Sn₂Te₂Se (R3̄m), two-dimensional (2D) nanosheet, 2-layer stack by r2SCAN+rVV10 => cleavage energy 0.35 J/m2